Computed values

| crystal | space group | theory | remark | kinetic barrier to dissociation of surface-bound CH4 with the r2SCAN meta-GGA [eV] | dissociative adsorption barrier of gas-phase CH4 (r2SCAN) [eV] | final-state energy for CH4 dissociation onto adjacent sites (r2SCAN) [eV] | ETS(CH4 dissociation, r²SCAN) [eV] |
|---|---|---|---|---|---|---|---|
| Zn3IrLa2 (20-1) surface | Cm | r²SCAN | on the LaZn side of (20−1), C next to La, H to Ir and La | 0.86 | 0.71 | -0.01 | 0.71 |